First-principles data

DD-RSH-CAM run on BaCaO4 (Cmmm) finished: calculated bandgap energy = 6.46 eV